Simulation summary

C54 TiSi2, +2.25% equibiaxial strain in (001), other strain components zero
functional: DFT-PBE
mean distance to the nearest neighbour: 2.560 Å
shortest distance from Ti to its first shell of neighbours: 2.574 Å
longest distance from Ti to its first shell of neighbours: 2.842 Å

FeSbS4 in Cm, under +6.75% shear between [010] and [001]
functional: PBE+D3(BJ)
mean distance to the nearest neighbour: 2.447 Å
shortest distance from Fe to its first shell of neighbours: 2.303 Å
longest distance from Fe to its first shell of neighbours: 2.328 Å

SnGe5Se2Te4 in Cm, uniaxial ε_[001] = +2%, ε⊥ = 0
functional: DFT-PBE
mean distance to the nearest neighbour: 2.765 Å
shortest distance from Sn to its first shell of neighbours: 2.849 Å
longest distance from Sn to its first shell of neighbours: 3.335 Å

NbSe2, nanosheet, same cell size and shape as MoSe2
functional: DFT-PBE
mean distance to the nearest neighbour: 2.585 Å
height between the outermost atoms: 3.467 Å
mean distance from the Nb site to its 6 nearest neighbours: 2.585 Å

ZrSiC2 in P3m1, same cell size and shape as NbSiC2
functional: DFT-PBEsol
mean distance to the nearest neighbour: 1.938 Å
mean distance from the Zr site to its 4 nearest neighbours: 2.088 Å

Zn5CdO6 in P3m1, same cell size and shape as MgZn5O6
functional: DFT-PBE
mean distance to the nearest neighbour: 1.976 Å
mean distance from the Cd site to its 4 nearest neighbours: 2.147 Å

Bi2La in Cmce, +2% equibiaxial strain in (010), other strain components zero
functional: DFT-PBEsol
mean distance to the nearest neighbour: 3.198 Å
shortest distance from La to its first shell of neighbours: 3.275 Å
longest distance from La to its first shell of neighbours: 3.567 Å

AlIn2P2Sb in P3m1, same cell size and shape as In2AlAs2Sb
functional: DFT-PBEsol
mean distance to the nearest neighbour: 2.560 Å
mean distance from the P site to its 4 nearest neighbours: 2.574 Å

InGa3N4 in P63mc, +1.12% shear strain between [1-100] and [0001]
functional: DFT-r2SCAN
mean distance to the nearest neighbour: 1.974 Å
shortest distance from In to its first shell of neighbours: 2.122 Å
longest distance from In to its first shell of neighbours: 2.168 Å

ReMoSe4, nanosheet, in-plane εxx = εyy = +3%
functional: DFT-PBEsol
mean distance to the nearest neighbour: 2.507 Å
height between the outermost atoms: 3.461 Å
shortest distance from Se to its first shell of neighbours: 2.487 Å
longest distance from Se to its first shell of neighbours: 2.596 Å

zinc-blende GaP, -3% equibiaxial strain in (001), other strain components zero
functional: DFT-PBE
mean distance to the nearest neighbour: 2.336 Å
shortest distance from P to its first shell of neighbours: 2.336 Å
longest distance from P to its first shell of neighbours: 2.336 Å

Zr2HfSiO8 in P-4m2, same cell size and shape as HfZr2TiO8
functional: DFT-PBE
mean distance to the nearest neighbour: 2.013 Å
mean distance from the Si site to its 4 nearest neighbours: 1.952 Å

ZrMo5N6 in C2/m, on the lattice of ZrTi5N6
functional: DFT-PBE
mean distance to the nearest neighbour: 2.083 Å
mean distance from the Mo site to its 6 nearest neighbours: 2.170 Å

ScB2N3 in C2/m, same cell size and shape as AlB2N3
functional: rev-vdW-DF2
mean distance to the nearest neighbour: 1.592 Å
mean distance from the Sc site to its 3 nearest neighbours: 2.240 Å

GaIn3Se3S, nanosheet, in-plane εxx = εyy = +1.2%
functional: DFT (LDA)
mean distance to the nearest neighbour: 2.508 Å
height between the outermost atoms: 5.146 Å
longest distance from S to its first shell of neighbours: 2.535 Å

Fe3B in Cmcm, same cell size and shape as Re3B
functional: DFT-PBEsol
mean distance to the nearest neighbour: 2.204 Å
mean distance from the Fe site to its 2 nearest neighbours: 2.206 Å

Ga2TeSe in R-3m, +2% biaxial strain in the (11-20) plane, other dimensions held
functional: DFT-PBEsol
mean distance to the nearest neighbour: 2.809 Å
shortest distance from Te to its first shell of neighbours: 2.901 Å
longest distance from Te to its first shell of neighbours: 2.920 Å

Al2AsP in P21/m, on the lattice of Ga2AsP
functional: DFT-PBE
mean distance to the nearest neighbour: 2.386 Å
mean distance from the Al site to its 4 nearest neighbours: 2.474 Å

Al3GaInN5 in R3m, +2% equibiaxial strain in (0001), other strain components zero
functional: DFT-PBE
mean distance to the nearest neighbour: 1.946 Å
shortest distance from N to its first shell of neighbours: 1.883 Å
longest distance from N to its first shell of neighbours: 2.108 Å

PbSnGe2 in Pmm2, under +3% shear between [010] and [100]
functional: DFT-PBEsol
mean distance to the nearest neighbour: 2.616 Å
shortest distance from Pb to its first shell of neighbours: 2.721 Å
longest distance from Pb to its first shell of neighbours: 2.867 Å

ZnAgYP2 in P3m1, same cell size and shape as LaAgZnP2
functional: DFT-PBEsol
mean distance to the nearest neighbour: 2.603 Å
mean distance from the Y site to its 12 nearest neighbours: 3.185 Å

VReS2Te2 in P-6m2, on the lattice of MoReS2Te2
functional: PBE+D3(BJ)
mean distance to the nearest neighbour: 2.543 Å
mean distance from the V site to its 6 nearest neighbours: 2.372 Å

FeNiRbAs2 in I-4m2, same cell size and shape as KNiFeAs2
functional: DFT-PBE
mean distance to the nearest neighbour: 2.542 Å
mean distance from the Rb site to its 20 nearest neighbours: 3.712 Å

AgCo in P-6m2, uniaxial ε_[11-20] = -3%, ε⊥ = 0
functional: DFT-PBE
mean distance to the nearest neighbour: 2.628 Å
shortest distance from Co to its first shell of neighbours: 2.628 Å
longest distance from Co to its first shell of neighbours: 2.772 Å